Computed values

[PBEsol] Al₂Nb (No. 225) (remark: doubtful): mean density of states in a window of roughly ±0.2 eV centred on E_F = 1.104 states/eV per atom, mean magnitude of the group velocity on the Fermi surface = 3.802 10⁵ m/s
[WC] CoFeNiPt (No. 47), [010]–[100] shear strain: +4.5%: mean density of states in a window of roughly ±0.2 eV centred on E_F = 0.720 states/eV per atom, mean magnitude of the group velocity on the Fermi surface = 3.525 10⁵ m/s, near-E_F spin polarization = -40.59 %, largest single-site spin moment (m_max) = 2.868 μ_B